Computed values

formula, case, functional, remark, average reaction energy from zero to this coverage [eV]
"H-covered Al(110) at a coverage of 13.3 H atoms/nm², starting from the clean surface", "reaction H(g) → H(surface), 0.90 nm² cell", rev-vdW-DF2//r2SCAN+rVV10, "r2SCAN+rVV10 missed its lab check; a rebuilt layer, which a real surface needn't reach", -2.42